Within r2SCAN+rVV10, an unsupported 6-cation-layer (100) slab cleaved from ferroelectric o-ZrO2 (Pca21) (polar c axis, 1×2 lateral cell of 51 Å², no passivation, 1 substitutional Hf on Zr in the first cation layer) (remark: not checked against measurements; the doped film is only metastable) is found to have an average effective coordination number of Hf of 5.3, a mean hafnium bond length ⟨d⟩ of 2.071 Å, a mean QTAIM charge of Hf of 2.60 e and a bond-vector change averaged over bonds far from the dopants of 0.00 Å.